Simulation summary

- hafnium titanium boride HfTiB₄ (P6/mmm, #191): MACE-MPA-0 (machine-learned potential) volume 9 Å³ per atom
- indium gallium aluminum sulfide In₂GaAlS₆ (R3, #146): MACE-MPA-0 (machine-learned potential) (remark: without LO-TO splitting) highest Γ-point phonon frequency 331 1/cm
- YAl2 (Fd-3m), at 1 GPa: r²SCAN volume 20 Å³ per atom
- PbSi9 (I-4): GFN1-xTB (tight binding) volume 23 Å³ per atom
- hexagonal Bi₂Ge₂Te₅: HSE06@PBE calculated band-gap energy 1.0 eV
- C₃Ge₃Nb₂Pb₄ (P3m1, #156): SCAN (remark: doubtful: it includes the strain energy of another functional's geometry) E_f 0.7 eV atom⁻¹
- Bi₂Ge₂SeTe₄ (Cm, #8): r²SCAN+rVV10 E_f -0.1 eV atom⁻¹
- H₄KN₂Na (Pm, #6): r²SCAN (remark: doubtful) hole conductivity effective mass (directional harmonic mean) 1.517 mₑ
- Mo2Co (Fm-3m), at 4 GPa: PET-OMAD-S (machine-learned potential) volume 15 Å³ per atom
- B₃Ga₂P₅ (Imm2, #44), uniaxial strain ε = +2.4% along [001]: HSE06@PBE calculated smallest valence-to-conduction band gap at the same k-point 1.566 eV
- barium hafnium oxide Ba₂HfO₄ (I4/mmm, #139): PET-OMat-S (machine-learned potential) min. optical phonon freq. at Γ (imag. as negative) 83.12 1/cm
- wurtzite indium arsenide (P6₃mc, #186): GFN1-xTB (tight binding) G_VRH 14.66 GPa, isotropic Young's modulus in the Voigt–Reuss–Hill (VRH) scheme 40.27 GPa, elastic stiffness constant C11 73.61 GPa, elastic stiffness constant C12 44.41 GPa, elastic stiffness constant C13 37.89 GPa, elastic stiffness constant C33 90.76 GPa [expt.: InAs (F-43m): shear modulus 30.5 GPa (isotropic average), Young's modulus 76 GPa (polycrystal)]
- intermetallic Ru₂Ir₂Cu₃Al₇ (P4mm, #99), (100) in-plane biaxial strain of -1.2%: GGA-PBE volume 13 Å³ per atom
- iron tantalum telluride FeTaTe₄ (P2/m, #10): rev-vdW-DF2 E_f -0.1 eV atom⁻¹
- C₂MoSi (P6₃mc, #186): r²SCAN volume 12 Å³ per atom
- CoMn (Pm-3m): RPBE net magnetization 2.0 μB/atom